Calculated properties

When the (11-20) surface of alpha-GeTe (space group R3m) (10.4 Å film) is calculated with LDA, the E_vac − E_VBM is 5.14 eV. When the (11-20) surface plane of InGaPAs (space group R3m) (8.1 Å thick film) is calculated with PW91, the E_vac − E_VBM is 5.03 eV. When the (010) surface of SiGe2N4 (space group P21/m) (7.6 Å film) is calculated with BLYP, the E_vac − E_VBM is 5.68 eV. We ran PBEsol on the (010) surface plane of monoclinic Ga₂S₃ (space group Cc) (9.6 Å thick film) and found that its E_vac − E_VBM is 6.22 eV. We ran PBEsol on the (100) surface plane of LaSi₂TaO₈ (space group I-4m2) (3.4 Å thick film) and found that its E_vac − E_VBM is 6.74 eV. We ran PBEsol on a (100)-oriented slab of MgZn₂Te₃ (~11 Å thick ({110} of the parent cubic lattice), outermost Te replaced by Se) and found that its E_vac − E_VBM is 5.45 eV. We ran PBE on the (0001) surface plane of K₃P (space group P6₃/mmc) (20.3 Å thick film) and found that its E_vac − E_VBM is 2.10 eV. When the (001) surface plane of scheelite-type HfGeO₄ (7.9 Å thick film) is calculated with PBE, the E_vac − E_VBM is 7.52 eV. When the (11-20) surface plane of K₄ZnP₂ (space group R-3m) (13.9 Å thick film) is calculated with PBE, the E_vac − E_VBM is 2.15 eV. When the (010) surface plane of Y₂GaAlN₄ (space group Cm) (3.5 Å thick film) is calculated with PBEsol, the E_vac − E_VBM is 3.82 eV. We ran r2SCAN+SOC on the (111) surface plane of antifluorite Li₂Se (17.4 Å thick film) and found that its E_vac − E_VBM is 4.63 eV. When the (11-20) surface plane of CdZnS₂ (space group P3m1) (5.9 Å thick film) is calculated with PBE0@PBE, the E_vac − E_VBM is 7.22 eV. We ran HSE06 on a sheet of InS and found that its E_vac − E_VBM is 6.89 eV. When the (010) surface plane of Y₄InN₅ (space group Immm) (4.8 Å thick film) is calculated with optB88-vdW, the E_vac − E_VBM is 3.61 eV. We ran r2SCAN+rVV10 on the (11-20) surface plane of Al₂PSb (space group R3m) (10.3 Å thick film) and found that its E_vac − E_VBM is 5.19 eV. When the (110) surface plane of orthorhombic tridymite (SiO₂) (space group C222₁) (4.4 Å thick film) is calculated with PBE, the E_vac − E_VBM is 8.33 eV. In experiments on SiO2 (amorphous), the ionisation energy is 9.4 eV.